Computed values

r2SCAN on HSE06 geometries run on hexagonal La₂O₃ in P-3m1, no. 164, (Ge_La–Ge_La) defect complex, charge -1, spin 1/2, about C1 symmetry, nucleus: O with 1 Ge at 1.82 Å and 3 La at 2.55 to 2.63 Å, 1.82 Å from the atom with the most spin (remark: this charge is never the stable one; in a test radical the isotropic part was over 25% off the all-electron value) finished: ¹⁷O A_iso = -48.3 MHz, anisotropic ¹⁷O hyperfine coupling constant b (A∥ = a + 2b) = -15.5 MHz
HSE06 on r2SCAN+rVV10 geometries run on bilayer of GaSe-type GaInS2 (S-Ga-In-S from the bottom) on GaSe-type GaInS2 (S-In-Ga-S from the bottom) in AbbA CbbC stacking, stacking sequence read from the bottom up, capital letters denote anions (remark: not checked against measurements) finished: calculated E_g = 2.46 eV
optB86b-vdW on r2SCAN geometries run on tetragonal Ru₂Al₃ intermetallic in I4/mmm, no. 139, Be diffusion via vacancies, occupying the Al lattice site, associated with a missing Al atom (remark: not checked against measurements) finished: vacancy–solute binding energy, positive for attraction = -0.03 eV
PBE0-D3(BJ) on r2SCAN+rVV10 geometries run on a-Ta₃N₅, reaction Ta-N + H2 → Ta-H + H-N of one molecule with one Ta-N bond, for one 2.2 Å bond chosen for a low-energy transition state, attacked Ta bonded to 6 N, leaving N bonded to 4 Ta at 96°, 98° and 160° to that bond (remark: a learned potential made the glass; the attacked bond doesn't fully break) finished: calculated E_g (Γ point, TS) = 2.98 eV, calculated E_g(Γ) of the product cell = 3.06 eV
rev-vdW-DF2 run on dissociation of adsorbed CH₃CH₂I into adsorbed C₂H₅ and I on Pt(111) (remark: this method missed its lab check; further bonds break past the saddle) finished: forward activation barrier from the adsorbed reactant = 0.26 eV, apparent activation energy relative to the gas-phase reactant = -0.95 eV
B3LYP-D4/C-PCM with no outer waters run on aqueous [Y(C2H3O2)2(H2O)5]⁺, tricapped trigonal prismatic, singlet, ligand bound by 4 carboxyl O; ligand, in any protonation state: acetate finished: highest harmonic vibrational frequency = 3836 cm-1
r2SCAN+rVV10 run on ZB GaN containing 8.33% lithium and 8.33% phosphorus (cation basis), unstressed, disorder represented by a single Ga₄₀Li₄P₄N₄₈ quasirandom cell (remark: the same calculation in HSE06 missed its lab check) finished: calculated E_g (counting any defect levels) = 1.14 eV
PBEsol ΔSCF on HSE06 geometries run on SiO₂ film on a relaxed Si₀.₇₅Ge₀.₂₅(001) substrate, O atom (bonded to 2 Si at 1.62 to 1.68 Å with an angle of 116°; 3.0 Å from the defect's centre; 0.4 Å into the amorphous SiO2 from the interface) at a Ge dangling bond (backed by two Si and one Ge) (charge 0; spin moment 1 μB; 1.4 Å into the Si0.75Ge0.25 from the interface) in a stack (remark: atoms' shifts narrowly missed their lab check; one small model of the interface; the alloy is an ordered stand-in; the mean of any spin-split line) finished: O 1s binding energy shift relative to the average inside the defect-free amorphous SiO₂ = -1.39 eV
HISS run on H interstitial in amorphous In-Ga-O (In:Ga = 1:5), 180-atom supercell, sample 7, E_F at the CBM, referenced to ½H₂ (remark: a learned potential made the glass; not checked against measurements) finished: ΔE_f(q = -1) at the lowest-energy site, with q = -1 limited to the hydride = 0.03 eV
r2SCAN+rVV10 run on clean, 2×1-reconstructed (001) face of silicon, band of the bend of SiH bonded to Ge and two Si (2 modes per cell) at the reacting site after the step SiH3Cl(g) → SiH2Cl* + H* (at the two atoms of one dimer (bare Si and bare Ge)), 2.4 nm² surface cell (remark: not checked against measurements; the product may have lower forms) finished: IR band intensity per simulation cell (electric field along the surface normal) = 0.4 km/mol
HISS run on rutile TiO2 in P42/mnm, Pd on Ti's site, net spin 0 μB at charge 0 and 1 μB at charge -1 (remark: depends on the cell's size) finished: mass-weighted structural difference ΔQ = (Σ m_i ΔR_i²)^½ between charge states 0 and -1 = 1.33 amu^½ Å, largest atom displacement on changing charge state, 0/-1 = 0.15 Å
r2SCAN-D4/SMD//B3LYP-D4 run on Si–O bond cleavage in SiF₃-OSi(OH)₃ (a cluster model of SiO₂) by OH⁻ in aqueous solution, extra explicit waters: 2, etchant: 1 M, mechanism: associative (remark: this method missed its lab check; in ωB97M-V/SMD it lies below a neighboring minimum, so is no barrier from that side) finished: Gibbs free energy of TS2 (Si–O bond formation) relative to the separated reactants at 25 °C = -61.4 kJ/mol
PBEsol on HSE06 geometries run on baddeleyite (ZrO₂), (Cl_O–Fᵢ) defect complex, q = +1, S = 1/2, 3-fold coordinated O site with a mean Zr–O distance of 2.09 Å, approximate C1 symmetry (remark: this charge is never the stable one) finished: total spin population on the Cl atoms = 0.27 electrons, total spin population on the F atoms = 0.01 electrons, total spin population on the O atoms = 0.73 electrons, total spin population on the Zr atoms = -0.01 electrons
ωB97M-V/SMD//B3LYP-D4 run on Si–C bond breaking by OH⁻ ions in aqueous solution for SiF₃–CH₂NH₂, a cluster model of an unexposed or plasma-treated low-k dielectric film, extra explicit waters: 3, etchant: 1 M, mechanism: associative (remark: this method missed its lab check) finished: Gibbs energy of activation at 25 °C taken as the largest increase from the reactants or any preceding minimum = 108.7 kJ/mol, log10 of the pseudo-first-order Eyring rate constant per bond in s⁻¹ at 25 °C and 1 mol/L etchant = -6.2, dilute-limit log k at 25 °C (k = second-order Eyring rate constant per bond in M⁻¹ s⁻¹) = 5.3
r2SCAN+rVV10 run on bare C54-TiSi2(001), surface Si atom (bonded to 2 Si and 4 Ti, and to S of the adsorbate; 0.1 Å below the adsorbate-free surface's top heavy atom) beside adsorbed atomic S, coverage 0.64 per nm² (remark: the thin slab distorts; the surface is metastable, as it has a lower form) finished: minimum bond distance r_min(Si–Si) = 2.41 Å, longest Si–Si bond length = 2.44 Å, min. Si-Ti bond distance = 2.54 Å, distance from Si to its farthest bonded Ti neighbor = 3.05 Å, Si–S bond length to the adsorbate = 2.23 Å
r²SCAN run on interstitial H near the interface of SiO₂ on the polar faces of Al₀.₂₅Ga₀.₇₅N, 3.6 Å into a-SiO₂ from interface 1, where SiO₂ meets the metal-polar (0001) face of Al₀.₂₅Ga₀.₇₅N, +1 charge: 1 O neighbour(s), -1 charge: 1 Si neighbour(s) (remark: one site in one model; the defect moves or rebonds away from this site; not converged with the cell's size; its depth differs with its charge; the same calculation in HSE06 missed its lab check) finished: +1/-1 CTL relative to the Al₀.₂₅Ga₀.₇₅N VBM = 2.30 eV
HSE06-D3//r2SCAN+rVV10 run on BF₃ on hydroxyl-covered wurtzite ZnO(0001), bridging OH density 5.6 nm⁻², molecularly adsorbed at 0.92 per nm² (remark: not checked against measurements; the slab has an unscreened polarization field; a bond of the surface opens) finished: adsorption energy E_ads (negative = exothermic) = -2.45 eV
ωB97M-V/SMD//B3LYP-D4 run on the aqueous cleavage of the Si-Si bond of SiH(OSiH3)2-SiH3 (a cluster model of silicon's native oxide) by HF2⁻ with NH4⁺, 3 further explicit waters, etchant at 1 mol/L, its parts already together, an alternative to the lowest path found, associative path (remark: this method missed its lab check) finished: Gibbs energy of activation at 25 °C taken as the largest increase from the reactants or any preceding minimum = 79.9 kJ/mol
r²SCAN run on hexagonal molybdenum carbide MoC in P-6m2, no. 187, Hf diffusion via vacancies, Mo-site species + V_Mo pair, chemical-potential range cut off by elemental precipitation or spontaneous vacancies, stability against other compounds not imposed (remark: this method missed its lab check; diffusion in real samples may be far faster) finished: Q with thermal equilibrium vacancies (Mo-rich limit) = 8.54 eV, Q with thermal equilibrium vacancies (C-rich limit) = 8.11 eV
ωB97X-D3(BJ) run on gas-phase TS for protolytic formation of MoO₂(OOH)I from MoO₂I₂ and H₂O₂ with release of HI, singlet reaction channel finished: distance between the Mo and I atoms of the bond being broken = 3.30 Å, Mo–I Mayer BO (bond being broken) = 0.34, distance between the H and O atoms of the bond being broken = 1.29 Å, H–O Mayer BO (bond being broken) = 0.35, length of the forming Mo–O bond = 2.06 Å, BO_Mayer(Mo–O) of the forming bond = 0.80
PBE0-D3(BJ)/SMD//B3LYP-D4 run on Mo–N bond scission by H₃PO₄(aq) in the MoO₂(OH)-NHMoO₂OH cluster model of an oxidized Mo nitride surface, 3 additional explicit waters, etchant concentration 1 mol L⁻¹, via initial coordination of the entering ligand to the metal, not the lowest route located (remark: this method missed its lab check; rough, as a constrained structure stands in for a saddle; the metal has fewer neighbors than in many solids, so may react far more easily than its film; the metal may hold too few waters; ωB97M-V's barriers on metals are below measured ones; forms with a further bridge, which can be much lower, were left out) finished: Gibbs energy of activation at 25 °C taken as the largest increase from the reactants or any preceding minimum = 15.6 kJ/mol
PBE0-D3(BJ)//ωB97X-D3(BJ) run on pre-reactive complex for the protonolysis reaction MoO₂(NH₂)Br + NH₃ → MoO₂(NH₂)₂ + HBr in the gas phase, total electron spin 0 (remark: not checked against measurements) finished: ΔH(298 K) relative to separated reactants = -56.0 kJ/mol
ωB97X-D3(BJ) run on gaseous Mn(NH2)(CO)3⁺, sextet, cation of: amidotricarbonylmanganese (remark: a ground state's spin is unsure) finished: vibrational zero-point energy = 1.224 eV
DD-r2SCAN run on indium phosphide InP, (Sn_In–V_In) defect complex, minimum-energy configuration at every charge state finished: defect relaxation volume in charge state -1 at E_F = E_VBM = -16.1 Å³, relaxation volume ΔV_rel of the -1 charge state, Fermi energy at the conduction band edge = -30.2 Å³, minimum dE_f/dε over defect orientations for biaxial tensile strain in the (001) plane, q = -1, E_F at the VBM = 47 meV/%, upper bound over defect orientations of the formation energy change per unit tensile biaxial strain in the (001) plane, charge -1, Fermi level at VBM = 74 meV/%, dE_f/dε for uniaxial stress ∥ [110] (ε > 0 in tension, q = -1, E_F = E_VBM, min. over orientations) = 18 meV/%, max ∂E_form/∂ε for [110] uniaxial stress, tension positive, maximum taken over orientations, charge state q = -1, ε_F = VBM = 51 meV/%